DFT results

We ran r²SCAN on a Mg_{Ag}× center in AgIn4Mg5 (space group P4/mmm, tetragonal) (40 atoms per supercell) and found that its mean outward shift of the defect site's first shell of neighbours is 0.098 Å and its largest shift of a host atom is 0.099 Å.
We ran r²SCAN on a Zn_{Ga}× center in Ga2Hf6Zn (space group P-62m, hexagonal) (27 atoms per supercell) and found that its mean outward shift of the defect site's first shell of neighbours is 0.001 Å and its largest shift of a host atom is 0.033 Å.
When a V_{Cu}× center (site 4 of 5) in Cu5Pt (space group Cm, monoclinic) (36 atoms per supercell) is calculated with r²SCAN, the mean outward shift of the defect site's first shell of neighbours is -0.025 Å and the largest shift of a host atom is 0.096 Å.
When a V_{Nb}× center in ordered Ta0.6Nb0.4W (space group P2/m, monoclinic) (40 atoms per supercell) is calculated with r²SCAN, the mean outward shift of the defect site's first shell of neighbours is -0.075 Å and the largest shift of a host atom is 0.120 Å.
When a V_{Rh}× center (site 2 of 3) in PtRh3Y4 (space group P4/mmm, tetragonal) (32 atoms per supercell) is calculated with r²SCAN, the mean outward shift of the defect site's first shell of neighbours is 0.000 Å and the largest shift of a host atom is 0.006 Å.
When a neutral In vacancy (site 2 of 2) in InGaAlSb3 (space group Pm) (48-atom cell) is calculated with r²SCAN, the mean outward shift of the defect site's first shell of neighbours is -0.436 Å and the largest shift of a host atom is 0.594 Å.
When a Ca_{Pd}× center in CaGa2GePd (space group I4mm, tetragonal) (25 atoms per supercell) is calculated with r²SCAN, the mean outward shift of the defect site's first shell of neighbours is 0.204 Å and the largest shift of a host atom is 0.398 Å.
When a W_{Mo}× center (next to 4 Mo and 4 W) in ordered W0.25Mo0.75 (space group P4/mmm, tetragonal) (32 atoms per supercell) is calculated with r²SCAN, the mean outward shift of the defect site's first shell of neighbours is 0.003 Å and the largest shift of a host atom is 0.003 Å.